First-principles data

[r²SCAN shifted to the HSE06 gap + SOC] TlBe2BO3F2 in R32: ordinary index no at 589 nm (E ⊥ c) = 1.69, c-axis refractive index at 589 nm = 1.66